DFT results

| compound | case | method | remark | C_Q(¹⁷O) [MHz] |
|---|---|---|---|---|
| amorphous InGaZnO4 (a-InGaZnO4) | O atom (bonded to 2 In and 1 Ga at 1.82 to 2.12 Å), quenched sample no. 1, free of defects | LAK on r2SCAN geometries | such values missed their lab check; a learned potential made the glass | 3.64 |